{"formula": "fluorite ThO2", "case": "(111) face, terminated by O over Th", "xc": "r2SCAN meta-GGA", "outer atoms move out from slab middle (O) [Å]": -0.08}
{"formula": "rosiaite-type CaSb2O6", "case": "(10-10) face, terminated by half a plane of CaO2 over Sb", "xc": "r2SCAN meta-GGA", "outer atoms move out from slab middle (Ca) [Å]": -0.38, "outer atoms move out from slab middle (O) [Å]": -0.05}
{"formula": "monoclinic Ca2Nb2O7", "case": "(10-1) face, terminated by O over O and Ca", "xc": "r2SCAN meta-GGA", "outer atoms move out from slab middle (O) [Å]": -0.07}
{"formula": "CuNiF5", "sg": "P-1, triclinic", "case": "(01-1) face, terminated by F over F and CuNiF", "xc": "r2SCAN meta-GGA", "outer atoms move out from slab middle (F) [Å]": -0.03}
{"formula": "CO2", "sg": "P42/mnm, tetragonal", "case": "(001) face, terminated by CO2 over CO2", "xc": "r2SCAN+rVV10", "outer atoms move out from slab middle (C) [Å]": 0.02, "outer atoms move out from slab middle (O) [Å]": 0.03}
{"formula": "KMgPO4·H2O", "sg": "Pmn21", "case": "(010) surface, ending in K over O", "xc": "r2SCAN meta-GGA", "outer atoms move out from slab middle (K) [Å]": -0.32}
{"formula": "Heusler Ni2TiIn", "case": "(110) face, terminated by Ni2TiIn over Ni2TiIn", "xc": "r2SCAN meta-GGA", "outer atoms move out from slab middle (Ni) [Å]": -0.18, "outer atoms move out from slab middle (Ti) [Å]": -0.08, "outer atoms move out from slab middle (In) [Å]": 0.24}
{"formula": "Sc6GeTe5", "sg": "C2/m, monoclinic", "case": "(131) face, terminated by Sc over Sc4GeTe5", "xc": "r2SCAN meta-GGA", "outer atoms move out from slab middle (Sc) [Å]": -0.57}
{"formula": "TbAl2", "sg": "Fd-3m", "case": "(100) surface, ending in half a plane of Al over Tb", "xc": "r2SCAN meta-GGA", "outer atoms move out from slab middle (Al) [Å]": -0.14}
{"formula": "LaAg2Si2", "sg": "I4/mmm, tetragonal", "case": "(112) face, terminated by Si over LaAg2", "xc": "r2SCAN meta-GGA", "outer atoms move out from slab middle (Si) [Å]": 0.01}
{"formula": "BaPdAuIn2", "sg": "P4/nmm, tetragonal", "case": "(100) face, terminated by BaPdAuIn2 over BaPdAuIn2", "xc": "r2SCAN meta-GGA", "outer atoms move out from slab middle (Ba) [Å]": -0.11, "outer atoms move out from slab middle (Pd) [Å]": -0.28, "outer atoms move out from slab middle (Au) [Å]": -0.23}
{"formula": "Nb3Al2C", "sg": "P4132, cubic", "case": "(110) face, terminated by 2 Nb over 2 Al", "xc": "r2SCAN meta-GGA", "outer atoms move out from slab middle (Nb) [Å]": -0.20}